Compound	System	Functional	Remark	Core-level F 1s binding-energy shift relative to F bonded to C in gaseous Hhfac, a mean over 3 such atoms [eV]
surface-fluorinated monoclinic HfO2(001) bearing 7.6 bridging fluorine atoms per square nanometer	F atom (bonded to C; F-C 1.31 Å; one of 2 alike) of intact adsorbed hexafluoroacetylacetone (enol), coverage 0.95 per nm²	PBEsol ΔSCF on r²SCAN+rVV10 geometries	not checked against measurements; one of several forms of this termination; the surface is metastable, as it has a lower form; at best metastable, as a reacted form is lower	-0.30